In2Ga3Al2Sb7 (space group Imm2) was studied in PBEsol, where its computed E_gap (HOMO-LUMO) equals 0.132 eV.
Within HSE06, a neutral Lu vacancy in Lu2TiO5 (space group C2/c) (32-atom cell, from the pure elements) (remark: doubtful: it includes the strain energy of another functional's geometry) is found to have an E_form of 13.38 eV.
Within r2SCAN, the point defect W(In) (site 1 of 2) in indium monoantimonide-IV (space group Cmcm) (1 out of 12) (remark: doubtful: it includes the strain energy of another functional's geometry) is found to have a ΔE_sub of 2.64 eV.
The (001) surface of α-Sr2CrO4 (space group I4/mmm) (12.6 Å film) was studied in PBEsol, where its workfunction equals 2.54 eV.
Within HSEsol, the point defect N(O) (next to 2 Sc, 1 V and 1 Zn) in ScZnVO4 (space group Imma) (1 out of 16) is found to have a total magnetization of the cell of 7 μB and a largest local magnetic moment (spin contribution) of 1.637 μB.
A neutral W vacancy (next to 1 Mo and 7 W) in W4Mo3 (space group R3m) (28-atom cell, Mo-rich) was studied in HSE06 (remark: doubtful: it includes the strain energy of another functional's geometry), where its E_form equals 4.16 eV.
Within SOGGA, Ca2CdAuZn4 (space group Pm) (remark: doubtful: it includes the strain energy of another functional's geometry) is found to have an excess enthalpy over a mechanical mixture of Cmcm CaAuZn2 and Cmcm CaCdZn2 of 13.35 meV atom⁻¹.
CaFePC (space group P4/nmm) was studied in PBEsol+DMFT, where its largest paramagnetic-state d-shell local moment at long times equals 0.958 μB, its maximum short-time (τ = 0) d-shell moment equals 1.919 μB and its quasiparticle mass enhancement 1/Z equals 2.114.